Relaxed structures from a DFT study of a neutral Al atom on Si's site in clean Si(001)-2×1, strained by +3.0% in its plane

They can include metastable forms and reference structures, such as a clean host or a free molecule. Learned potentials proposed many of the starting structures, and made any amorphous part.

A slab (AlH32Si223, net moment 3 μB), relaxed in r2SCAN+rVV10 with the first 64 atoms held:
256
Lattice="15.836 0 0 0 15.836 0 0 0 30" pbc="T T F"
H 1.154 1.98 6
H 2.805 1.98 6
H 5.113 1.98 6
H 6.764 1.98 6
H 9.072 1.98 6
H 10.723 1.98 6
H 13.031 1.98 6
H 14.682 1.98 6
H 1.154 5.939 6
H 2.805 5.939 6
H 5.113 5.939 6
H 6.764 5.939 6
H 9.072 5.939 6
H 10.723 5.939 6
H 13.031 5.939 6
H 14.682 5.939 6
H 1.154 9.898 6
H 2.805 9.898 6
H 5.113 9.898 6
H 6.764 9.898 6
H 9.072 9.898 6
H 10.723 9.898 6
H 13.031 9.898 6
H 14.682 9.898 6
H 1.154 13.857 6
H 2.805 13.857 6
H 5.113 13.857 6
H 6.764 13.857 6
H 9.072 13.857 6
H 10.723 13.857 6
H 13.031 13.857 6
H 14.682 13.857 6
Si 0 1.98 6.942
Si 3.959 1.98 6.942
Si 7.918 1.98 6.942
Si 11.877 1.98 6.942
Si 0 5.939 6.942
Si 3.959 5.939 6.942
Si 7.918 5.939 6.942
Si 11.877 5.939 6.942
Si 0 9.898 6.942
Si 3.959 9.898 6.942
Si 7.918 9.898 6.942
Si 11.877 9.898 6.942
Si 0 13.857 6.942
Si 3.959 13.857 6.942
Si 7.918 13.857 6.942
Si 11.877 13.857 6.942
Si 0 0 8.273
Si 3.959 0 8.273
Si 7.918 0 8.273
Si 11.877 0 8.273
Si 0 3.959 8.273
Si 3.959 3.959 8.273
Si 7.918 3.959 8.273
Si 11.877 3.959 8.273
Si 0 7.918 8.273
Si 3.959 7.918 8.273
Si 7.918 7.918 8.273
Si 11.877 7.918 8.273
Si 0 11.877 8.273
Si 3.959 11.877 8.273
Si 7.918 11.877 8.273
Si 11.877 11.877 8.273
Si 5.939 0.001 9.605
Si 9.897 0 9.599
Si 1.979 3.959 9.597
Si 5.939 3.96 9.606
Si 9.898 3.96 9.599
Si 13.857 3.959 9.604
Si 1.979 7.918 9.597
Si 5.938 7.917 9.606
Si 9.897 7.918 9.599
Si 13.857 7.918 9.604
Si 1.978 11.879 9.595
Si 5.939 11.876 9.605
Si 9.897 11.876 9.598
Si 13.858 11.879 9.601
Si 1.978 15.834 9.595
Si 13.858 15.834 9.601
Si 1.976 1.975 10.916
Si 5.939 1.979 10.937
Si 9.897 1.979 10.924
Si 13.86 1.975 10.929
Si 1.98 5.939 10.923
Si 5.94 5.939 10.938
Si 9.897 5.939 10.926
Si 13.856 5.939 10.935
Si 1.977 9.901 10.918
Si 5.939 9.897 10.937
Si 9.897 9.898 10.925
Si 13.86 9.902 10.929
Si 1.979 13.856 10.923
Si 5.939 13.856 10.936
Si 9.896 13.856 10.924
Si 13.856 13.857 10.935
Si 3.944 1.975 12.248
Si 11.876 1.974 12.248
Si 11.877 9.904 12.249
Si 0.008 1.979 12.255
Si 7.926 1.985 12.263
Si 0.008 5.939 12.258
Si 3.951 5.939 12.259
Si 7.926 5.938 12.263
Si 11.871 5.939 12.258
Si 0.007 9.898 12.256
Si 3.946 9.902 12.25
Si 7.925 9.892 12.264
Si 0.007 13.856 12.257
Si 3.951 13.857 12.258
Si 7.924 13.856 12.261
Si 11.869 13.856 12.258
Si 0.012 0 13.585
Si 3.95 0.001 13.584
Si 7.93 0.002 13.586
Si 11.867 0.001 13.585
Si 3.942 3.948 13.574
Si 11.868 3.948 13.573
Si 0.009 3.958 13.585
Si 7.927 3.962 13.598
Si 0.012 7.92 13.587
Si 3.948 7.928 13.577
Si 7.932 7.913 13.598
Si 11.873 7.931 13.575
Si 0.008 11.877 13.587
Si 3.945 11.877 13.586
Si 7.923 11.875 13.589
Si 11.865 11.877 13.586
Si 1.981 0.001 14.937
Si 5.94 0.003 14.891
Si 9.899 0.004 14.94
Si 13.858 0.001 14.889
Si 1.978 3.962 14.936
Si 5.918 3.963 14.883
Si 9.915 3.967 14.931
Si 13.853 3.961 14.885
Si 1.983 7.918 14.936
Si 5.928 7.91 14.887
Si 9.92 7.912 14.933
Si 13.858 7.919 14.89
Si 1.976 11.877 14.94
Si 5.931 11.872 14.896
Si 9.894 11.873 14.94
Si 13.855 11.877 14.893
Si 5.939 1.984 16.207
Si 13.856 1.982 16.204
Si 5.892 5.934 16.192
Si 13.872 5.938 16.211
Si 5.94 9.889 16.212
Si 13.855 9.897 16.212
Si 5.936 13.858 16.207
Si 13.856 13.859 16.21
Si 1.979 1.982 16.275
Si 9.893 1.986 16.276
Si 1.971 5.941 16.282
Si 9.953 5.938 16.26
Si 1.979 9.897 16.278
Si 9.89 9.893 16.278
Si 1.978 13.859 16.278
Si 9.894 13.855 16.275
Si 3.996 1.981 17.569
Si 7.878 1.956 17.582
Si 11.912 1.982 17.564
Si 15.797 1.985 17.566
Si 3.981 5.942 17.558
Al 7.894 5.942 17.589
Si 11.935 5.94 17.556
Si 15.802 5.941 17.568
Si 3.995 9.893 17.573
Si 7.878 9.919 17.587
Si 11.907 9.9 17.57
Si 15.8 9.896 17.574
Si 3.994 13.86 17.573
Si 7.878 13.851 17.572
Si 11.911 13.855 17.57
Si 15.799 13.862 17.575
Si 3.985 0.006 18.903
Si 11.911 0.003 18.891
Si 15.774 0.013 18.901
Si 7.875 3.887 18.936
Si 4.018 3.964 18.89
Si 11.943 3.959 18.895
Si 15.803 3.962 18.897
Si 3.991 7.914 18.907
Si 11.903 7.919 18.894
Si 15.773 7.914 18.906
Si 7.841 7.985 18.936
Si 4.022 11.877 18.894
Si 7.878 11.89 18.901
Si 11.933 11.879 18.903
Si 15.804 11.878 18.897
Si 7.849 15.817 18.889
Si 1.956 0.005 20.135
Si 9.919 3.931 20.123
Si 2 3.958 20.114
Si 1.96 7.92 20.134
Si 9.874 7.945 20.125
Si 2.002 11.878 20.111
Si 9.908 11.875 20.129
Si 9.876 15.829 20.104
Si 13.833 0.008 20.33
Si 5.946 3.941 20.337
Si 13.876 3.964 20.332
Si 13.827 7.923 20.33
Si 5.948 11.878 20.342
Si 13.876 11.879 20.331
Si 5.916 15.828 20.334
Si 5.917 7.958 20.35
Si 9.914 1.944 21.429
Si 1.962 2 21.423
Si 1.962 5.921 21.417
Si 9.906 5.94 21.381
Si 1.981 9.907 21.411
Si 9.91 9.903 21.443
Si 1.974 13.851 21.406
Si 9.887 13.863 21.403
Si 5.908 1.973 21.702
Si 13.864 1.986 21.708
Si 5.94 5.947 21.68
Si 13.851 5.944 21.704
Si 5.891 9.913 21.742
Si 13.886 9.903 21.707
Si 5.894 13.857 21.718
Si 13.886 13.861 21.695
Si 0.103 1.891 22.921
Si 3.846 1.985 22.922
Si 7.996 1.956 22.898
Si 11.795 2.104 22.944
Si 11.757 5.841 22.9
Si 3.864 5.935 22.896
Si 0.097 6.037 22.914
Si 8.027 6.001 22.883
Si 0.13 9.815 22.923
Si 8.006 9.858 22.91
Si 11.807 9.952 22.919
Si 3.809 13.752 22.938
Si 11.789 13.842 22.873
Si 0.123 13.946 22.92
Si 8.001 13.893 22.891
Si 3.811 10.026 22.952
Si 8.951 3.972 23.607
Si 10.931 7.906 23.629
Si 2.927 7.959 23.616
Si 0.995 11.883 23.625
Si 2.91 15.802 23.633
Si 10.989 0.052 23.664
Si 0.791 3.967 23.735
Si 8.756 11.882 23.82
Si 8.698 0.011 24.019
Si 3.132 3.97 23.991
Si 11.06 11.904 24.004
Si 8.681 7.923 24.092
Si 11.172 3.978 24.275
Si 0.702 7.921 24.266
Si 3.211 11.891 24.317
Si 0.684 15.834 24.278

A slab (AlH32Si223, net moment 2.9 μB), relaxed in r2SCAN+rVV10 with the first 64 atoms held:
256
Lattice="15.836 0 0 0 15.836 0 0 0 30" pbc="T T F"
H 1.154 1.98 6
H 2.805 1.98 6
H 5.113 1.98 6
H 6.764 1.98 6
H 9.072 1.98 6
H 10.723 1.98 6
H 13.031 1.98 6
H 14.682 1.98 6
H 1.154 5.939 6
H 2.805 5.939 6
H 5.113 5.939 6
H 6.764 5.939 6
H 9.072 5.939 6
H 10.723 5.939 6
H 13.031 5.939 6
H 14.682 5.939 6
H 1.154 9.898 6
H 2.805 9.898 6
H 5.113 9.898 6
H 6.764 9.898 6
H 9.072 9.898 6
H 10.723 9.898 6
H 13.031 9.898 6
H 14.682 9.898 6
H 1.154 13.857 6
H 2.805 13.857 6
H 5.113 13.857 6
H 6.764 13.857 6
H 9.072 13.857 6
H 10.723 13.857 6
H 13.031 13.857 6
H 14.682 13.857 6
Si 0 1.98 6.942
Si 3.959 1.98 6.942
Si 7.918 1.98 6.942
Si 11.877 1.98 6.942
Si 0 5.939 6.942
Si 3.959 5.939 6.942
Si 7.918 5.939 6.942
Si 11.877 5.939 6.942
Si 0 9.898 6.942
Si 3.959 9.898 6.942
Si 7.918 9.898 6.942
Si 11.877 9.898 6.942
Si 0 13.857 6.942
Si 3.959 13.857 6.942
Si 7.918 13.857 6.942
Si 11.877 13.857 6.942
Si 0 0 8.273
Si 3.959 0 8.273
Si 7.918 0 8.273
Si 11.877 0 8.273
Si 0 3.959 8.273
Si 3.959 3.959 8.273
Si 7.918 3.959 8.273
Si 11.877 3.959 8.273
Si 0 7.918 8.273
Si 3.959 7.918 8.273
Si 7.918 7.918 8.273
Si 11.877 7.918 8.273
Si 0 11.877 8.273
Si 3.959 11.877 8.273
Si 7.918 11.877 8.273
Si 11.877 11.877 8.273
Si 1.98 0 9.598
Si 5.938 0 9.605
Si 9.899 -0.001 9.598
Si 13.857 0 9.604
Si 1.98 3.96 9.598
Si 5.932 3.956 9.598
Si 9.904 3.956 9.592
Si 13.856 3.961 9.605
Si 1.98 7.919 9.599
Si 5.94 7.919 9.611
Si 9.895 7.918 9.605
Si 13.856 7.918 9.605
Si 1.98 11.876 9.598
Si 5.931 11.881 9.598
Si 9.903 11.88 9.592
Si 13.856 11.876 9.605
Si 1.981 1.98 10.923
Si 5.941 1.979 10.935
Si 9.898 1.979 10.923
Si 13.857 1.98 10.935
Si 1.982 5.939 10.926
Si 5.944 5.925 10.93
Si 9.892 5.924 10.919
Si 13.854 5.939 10.939
Si 1.982 9.899 10.927
Si 5.944 9.913 10.93
Si 9.892 9.911 10.92
Si 13.853 9.897 10.939
Si 1.981 13.856 10.924
Si 5.941 13.857 10.935
Si 9.897 13.856 10.923
Si 13.856 13.856 10.935
Si 7.923 5.883 12.239
Si 7.922 9.954 12.24
Si 0.008 1.979 12.256
Si 3.954 1.981 12.257
Si 7.927 1.964 12.262
Si 11.87 1.98 12.257
Si 0.007 5.941 12.257
Si 3.956 5.942 12.258
Si 11.865 5.944 12.259
Si 0.006 9.897 12.257
Si 3.957 9.897 12.258
Si 11.865 9.895 12.26
Si 0.007 13.856 12.257
Si 3.954 13.856 12.258
Si 7.927 13.871 12.263
Si 11.87 13.855 12.258
Si 0.01 -0.001 13.585
Si 3.949 0.001 13.584
Si 7.929 0 13.586
Si 11.864 0 13.584
Si 7.934 3.938 13.571
Si 0.015 3.959 13.584
Si 3.954 3.961 13.584
Si 11.869 3.961 13.584
Si 0.008 7.919 13.59
Si 3.923 7.92 13.599
Al 7.936 7.918 13.594
Si 11.885 7.92 13.603
Si 0.012 11.876 13.587
Si 3.956 11.877 13.587
Si 7.936 11.898 13.574
Si 11.869 11.876 13.587
Si 1.979 0 14.936
Si 5.937 0 14.89
Si 9.898 0 14.941
Si 13.853 0 14.888
Si 1.985 3.959 14.934
Si 5.947 3.962 14.887
Si 9.901 3.964 14.936
Si 13.861 3.96 14.886
Si 1.962 7.92 14.935
Si 5.873 7.919 14.912
Si 13.867 7.92 14.887
Si 1.984 11.878 14.935
Si 5.95 11.875 14.891
Si 9.901 11.873 14.94
Si 13.859 11.878 14.893
Si 9.957 7.92 14.971
Si 5.941 1.982 16.203
Si 13.857 1.979 16.202
Si 5.927 5.941 16.211
Si 13.858 5.939 16.205
Si 5.93 9.895 16.213
Si 13.859 9.897 16.213
Si 5.943 13.857 16.206
Si 13.857 13.859 16.21
Si 1.981 1.98 16.274
Si 9.903 1.984 16.274
Si 1.981 5.938 16.275
Si 9.923 5.941 16.285
Si 1.983 9.901 16.276
Si 9.923 9.896 16.29
Si 1.983 13.856 16.275
Si 9.903 13.854 16.278
Si 3.998 1.978 17.567
Si 7.885 1.983 17.566
Si 11.919 1.983 17.57
Si 15.799 1.979 17.563
Si 3.992 5.929 17.577
Si 7.887 5.943 17.556
Si 11.926 5.923 17.582
Si 15.8 5.938 17.563
Si 3.995 9.914 17.576
Si 7.888 9.893 17.562
Si 11.924 9.909 17.589
Si 15.803 9.903 17.569
Si 3.999 13.854 17.567
Si 7.886 13.858 17.571
Si 11.917 13.861 17.578
Si 15.803 13.858 17.569
Si 7.893 0.007 18.899
Si 11.946 0.01 18.901
Si 15.807 0.003 18.894
Si 3.987 3.951 18.904
Si 7.857 3.965 18.888
Si 11.924 3.953 18.911
Si 15.761 3.957 18.888
Si 4.029 7.923 18.886
Si 7.893 7.914 18.895
Si 11.948 7.91 18.899
Si 15.809 7.918 18.89
Si 3.992 11.885 18.908
Si 7.853 11.874 18.893
Si 11.923 11.886 18.913
Si 15.777 11.882 18.899
Si 4.028 15.833 18.891
Si 2.006 0.007 20.11
Si 9.925 0.007 20.128
Si 1.944 3.953 20.101
Si 9.88 3.96 20.109
Si 2.007 7.911 20.105
Si 9.925 7.913 20.124
Si 1.961 11.883 20.12
Si 9.876 11.878 20.109
Si 13.886 0.008 20.334
Si 5.923 3.961 20.329
Si 13.845 3.955 20.348
Si 5.962 7.924 20.323
Si 13.887 7.914 20.33
Si 5.922 11.878 20.342
Si 13.848 11.885 20.345
Si 5.961 15.833 20.327
Si 1.974 1.981 21.398
Si 9.913 2 21.416
Si 1.977 5.93 21.387
Si 9.915 5.92 21.415
Si 2.003 9.897 21.398
Si 9.904 9.901 21.4
Si 2 13.86 21.407
Si 9.902 13.853 21.402
Si 5.923 1.977 21.694
Si 13.879 1.977 21.722
Si 5.918 5.946 21.693
Si 13.88 5.941 21.715
Si 5.95 9.892 21.712
Si 13.847 9.893 21.702
Si 5.953 13.864 21.715
Si 13.846 13.869 21.709
Si 3.838 1.907 22.91
Si 11.783 1.885 22.912
Si 8.009 1.993 22.894
Si 0.129 2.096 22.939
Si 0.135 5.831 22.924
Si 8.007 5.931 22.89
Si 3.831 6.022 22.906
Si 11.787 6.037 22.91
Si 3.851 9.799 22.905
Si 11.759 9.81 22.913
Si 0.112 9.914 22.883
Si 8.046 9.996 22.911
Si 8.047 13.764 22.915
Si 0.109 13.856 22.891
Si 11.756 13.949 22.917
Si 3.856 13.953 22.911
Si 1.031 0.052 23.631
Si 2.948 3.964 23.621
Si 1.042 7.88 23.614
Si 8.944 7.949 23.61
Si 10.89 11.879 23.6
Si 8.945 15.811 23.613
Si 11.072 3.963 23.693
Si 3.159 11.878 23.754
Si 0.868 11.883 23.935
Si 8.74 3.964 23.976
Si 3.262 0.015 24.24
Si 8.661 11.879 24.245
Si 11.173 0.003 24.266
Si 0.719 3.967 24.308
Si 3.261 7.91 24.252
Si 11.174 7.921 24.261

A slab (AlH32Si223, net moment 3 μB), relaxed in r2SCAN+rVV10 with the first 64 atoms held:
256
Lattice="15.836 0 0 0 15.836 0 0 0 30" pbc="T T F"
H 1.154 1.98 6
H 2.805 1.98 6
H 5.113 1.98 6
H 6.764 1.98 6
H 9.072 1.98 6
H 10.723 1.98 6
H 13.031 1.98 6
H 14.682 1.98 6
H 1.154 5.939 6
H 2.805 5.939 6
H 5.113 5.939 6
H 6.764 5.939 6
H 9.072 5.939 6
H 10.723 5.939 6
H 13.031 5.939 6
H 14.682 5.939 6
H 1.154 9.898 6
H 2.805 9.898 6
H 5.113 9.898 6
H 6.764 9.898 6
H 9.072 9.898 6
H 10.723 9.898 6
H 13.031 9.898 6
H 14.682 9.898 6
H 1.154 13.857 6
H 2.805 13.857 6
H 5.113 13.857 6
H 6.764 13.857 6
H 9.072 13.857 6
H 10.723 13.857 6
H 13.031 13.857 6
H 14.682 13.857 6
Si 0 1.98 6.942
Si 3.959 1.98 6.942
Si 7.918 1.98 6.942
Si 11.877 1.98 6.942
Si 0 5.939 6.942
Si 3.959 5.939 6.942
Si 7.918 5.939 6.942
Si 11.877 5.939 6.942
Si 0 9.898 6.942
Si 3.959 9.898 6.942
Si 7.918 9.898 6.942
Si 11.877 9.898 6.942
Si 0 13.857 6.942
Si 3.959 13.857 6.942
Si 7.918 13.857 6.942
Si 11.877 13.857 6.942
Si 0 0 8.273
Si 3.959 0 8.273
Si 7.918 0 8.273
Si 11.877 0 8.273
Si 0 3.959 8.273
Si 3.959 3.959 8.273
Si 7.918 3.959 8.273
Si 11.877 3.959 8.273
Si 0 7.918 8.273
Si 3.959 7.918 8.273
Si 7.918 7.918 8.273
Si 11.877 7.918 8.273
Si 0 11.877 8.273
Si 3.959 11.877 8.273
Si 7.918 11.877 8.273
Si 11.877 11.877 8.273
Si 1.979 0 9.598
Si 5.938 0 9.606
Si 9.898 0 9.598
Si 13.856 0 9.605
Si 1.98 3.961 9.599
Si 5.931 3.957 9.598
Si 9.905 3.956 9.591
Si 13.856 3.961 9.605
Si 1.98 7.918 9.599
Si 5.94 7.918 9.611
Si 9.896 7.918 9.604
Si 13.856 7.918 9.605
Si 1.98 11.876 9.599
Si 5.931 11.88 9.598
Si 9.905 11.88 9.591
Si 13.856 11.875 9.605
Si 1.98 1.98 10.925
Si 5.941 1.98 10.935
Si 9.896 1.98 10.922
Si 13.855 1.981 10.935
Si 1.983 5.94 10.929
Si 5.946 5.923 10.93
Si 9.891 5.923 10.916
Si 13.852 5.939 10.94
Si 1.983 9.897 10.929
Si 5.946 9.913 10.93
Si 9.891 9.912 10.917
Si 13.852 9.897 10.94
Si 1.98 13.857 10.924
Si 5.941 13.856 10.935
Si 9.896 13.856 10.922
Si 13.855 13.856 10.935
Si 7.926 5.888 12.238
Si 7.925 9.949 12.238
Si 0.006 1.981 12.258
Si 3.954 1.982 12.258
Si 7.927 1.967 12.264
Si 11.868 1.982 12.258
Si 0.006 5.941 12.258
Si 3.96 5.945 12.259
Si 11.862 5.945 12.259
Si 0.005 9.896 12.258
Si 3.959 9.894 12.259
Si 11.862 9.893 12.26
Si 0.006 13.855 12.258
Si 3.954 13.856 12.258
Si 7.926 13.869 12.264
Si 11.868 13.855 12.258
Si 0.01 0 13.585
Si 3.954 0.001 13.585
Si 7.932 0 13.585
Si 11.867 0.001 13.584
Si 7.929 3.942 13.572
Si 0.008 3.961 13.587
Si 3.95 3.963 13.585
Si 11.861 3.963 13.585
Si 0.011 7.918 13.593
Si 3.934 7.919 13.605
Al 7.94 7.917 13.594
Si 11.887 7.919 13.606
Si 0.008 11.876 13.587
Si 3.95 11.875 13.585
Si 7.928 11.894 13.573
Si 11.861 11.874 13.585
Si 1.983 0.001 14.932
Si 5.946 0.001 14.894
Si 9.901 0.001 14.94
Si 13.854 0.001 14.891
Si 1.979 3.961 14.936
Si 5.942 3.966 14.888
Si 9.893 3.966 14.94
Si 13.85 3.961 14.889
Si 1.969 7.919 14.934
Si 5.892 7.92 14.917
Si 13.869 7.919 14.893
Si 1.978 11.877 14.936
Si 5.941 11.873 14.889
Si 9.893 11.872 14.94
Si 13.85 11.876 14.889
Si 9.959 7.919 14.976
Si 5.938 1.986 16.206
Si 13.853 1.983 16.207
Si 5.924 5.941 16.217
Si 13.858 5.936 16.214
Si 5.923 9.897 16.217
Si 13.858 9.901 16.215
Si 5.938 13.851 16.207
Si 13.853 13.854 16.207
Si 1.979 1.979 16.271
Si 9.9 1.983 16.276
Si 1.981 5.94 16.277
Si 9.922 5.941 16.293
Si 1.981 9.898 16.277
Si 9.922 9.896 16.294
Si 1.978 13.859 16.271
Si 9.9 13.854 16.276
Si 3.994 1.979 17.566
Si 7.884 1.983 17.57
Si 11.912 1.979 17.577
Si 15.797 1.979 17.562
Si 3.993 5.929 17.579
Si 7.886 5.941 17.565
Si 11.922 5.923 17.593
Si 15.803 5.937 17.57
Si 3.993 9.91 17.58
Si 7.885 9.898 17.564
Si 11.922 9.916 17.593
Si 15.802 9.902 17.571
Si 3.993 13.859 17.566
Si 7.884 13.856 17.571
Si 11.912 13.858 17.577
Si 15.797 13.859 17.562
Si 3.985 0.001 18.897
Si 7.851 0.001 18.895
Si 11.916 0.001 18.905
Si 15.761 0.001 18.887
Si 11.951 3.948 18.923
Si 4.009 3.953 18.897
Si 7.887 3.962 18.903
Si 15.809 3.954 18.893
Si 3.992 7.919 18.895
Si 7.852 7.919 18.896
Si 11.92 7.919 18.902
Si 15.78 7.919 18.896
Si 4.009 11.886 18.898
Si 7.888 11.875 18.903
Si 11.952 11.89 18.924
Si 15.809 11.884 18.894
Si 1.943 0.001 20.102
Si 9.876 0 20.109
Si 1.997 3.942 20.123
Si 9.919 3.956 20.141
Si 1.965 7.919 20.119
Si 9.88 7.918 20.107
Si 1.997 11.895 20.124
Si 9.919 11.88 20.141
Si 5.914 0.001 20.334
Si 13.842 0.001 20.346
Si 13.896 3.941 20.339
Si 5.949 3.954 20.32
Si 5.916 7.919 20.338
Si 13.849 7.919 20.338
Si 5.949 11.885 20.321
Si 13.896 11.897 20.34
Si 1.968 1.967 21.404
Si 9.911 1.956 21.419
Si 1.998 5.937 21.401
Si 9.914 5.959 21.413
Si 1.999 9.9 21.403
Si 9.913 9.876 21.414
Si 1.969 13.872 21.405
Si 9.913 13.879 21.418
Si 5.905 1.984 21.702
Si 13.89 1.975 21.729
Si 5.912 5.924 21.697
Si 13.866 5.926 21.696
Si 5.913 9.914 21.697
Si 13.866 9.912 21.696
Si 5.906 13.855 21.702
Si 13.891 13.864 21.729
Si 8.002 1.961 22.892
Si 3.821 2.062 22.922
Si 11.79 2.079 22.916
Si 3.834 5.829 22.917
Si 11.786 5.834 22.912
Si 0.119 5.945 22.89
Si 8.006 5.959 22.886
Si 0.119 9.893 22.891
Si 8.006 9.884 22.886
Si 3.836 10.008 22.918
Si 11.786 10.003 22.911
Si 3.822 13.779 22.922
Si 11.791 13.761 22.916
Si 8.003 13.884 22.892
Si 0.139 1.851 22.952
Si 0.139 13.988 22.952
Si 2.934 0.002 23.632
Si 11.028 0.002 23.628
Si 1.044 3.906 23.62
Si 8.966 3.962 23.615
Si 11.039 7.919 23.619
Si 1.041 11.932 23.622
Si 8.967 11.883 23.613
Si 3.153 7.919 23.744
Si 0.867 7.919 23.94
Si 8.738 0.004 23.977
Si 8.743 7.922 23.963
Si 3.26 3.945 24.278
Si 11.193 3.957 24.286
Si 3.259 11.894 24.275
Si 11.194 11.881 24.285
Si 0.716 0.002 24.361
